First-principles data

Task: estimate the PBE0@PBE result for Al4GaP4Sb (space group Cm).
Answer: calculated bandgap 2.03 eV

Task: estimate the PBE0@PBE result for the (010) surface of Si2N2O (space group Cmc21) (8.3 Å film).
Answer: calculated bandgap 5.15 eV

Task: estimate the PBEsol result for Re2SiGe (space group P21).
Answer: calculated bandgap 0.00 eV

Task: estimate the HSE06@PBE result for a 2D slab of BiSbTe3 (space group Cm) (2-layer).
Answer: calculated bandgap 0.70 eV

Task: estimate the PBE result for the NiZnSn2 (10-10) surface (space group P-3m1) (film thickness 11.0 Å).
Answer: calculated bandgap 0.00 eV

Task: estimate the PBEsol result for Cd2Zn2Sn3GeO12 (space group R3).
Answer: calculated bandgap 1.28 eV

Q: What does LAK give for a 2D slab of GST-124 (space group R3m) (2-layer) (remark: doubtful: so small a gap may close between the k-points)?
A: The calculated bandgap is 0.07 eV.

Task: estimate the r2SCAN result for the Sn2Si3C2Ge3 (11-20) surface (space group R3m) (film thickness 3.7 Å) (remark: doubtful: the gap is so narrow that the bands may be crossed or inverted).
Answer: calculated bandgap 0.10 eV

Q: What does PBE give for a (100) slab of CsNa2BO3 (~9 Å thick, outermost O replaced by S)?
A: The calculated bandgap is 1.63 eV.

Task: estimate the PBEsol result for the ordered Hf0.5Ti0.5O2 (100) surface (space group C2) (film thickness 9.7 Å).
Answer: calculated bandgap 3.02 eV
Measurements on Hf0.5Ti0.5O2 (orthorhombic, Pbcn) find an optical gap of 3.42 eV (film, annealed, indirect allowed transition, XPS Hf:Ti 0.38:0.62, optical absorption).

Task: estimate the PBE0@PBE result for the zinc monoxide (110) surface (space group F-43m) (film thickness 6.5 Å).
Answer: calculated bandgap 3.71 eV
Experiment gives bulk ZnO (zinc blende, F-43m) a band gap of 3.27 eV.

Q: What does HSE03 give for the (010) surface of GeSc2SeTe3 (space group Imm2) (8.8 Å film)?
A: The calculated bandgap is 1.03 eV.

Q: What does r2SCAN give for a (110) slab of Hf2PtCu (~9 Å thick, outermost Cu replaced by Mn)?
A: The calculated bandgap is 0.00 eV.

Task: estimate the PBE result for a 2D slab of NbWS4 (space group Pmmn) (1 monolayer).
Answer: calculated bandgap 0.00 eV

Task: estimate the PBE+rVV10L result for the (11-20) surface of CoPd (space group P-6m2) (9.3 Å film).
Answer: calculated bandgap 0.00 eV
Experimentally, bulk Pd0.5Co0.5 (alloy) has a band gap of 0 eV (metallic, no gap).

Task: estimate the PBE+D3(BJ) result for a (110) slab of disodium telluride (ca. 8 Å thick).
Answer: calculated bandgap 1.85 eV